First-principles data

Pm-3m LaMg(100) on F-43m HfPdSn(100) / r²SCAN+rVV10 (remark: this method failed a lab check: work of separation) / separation work 2.17 J m-2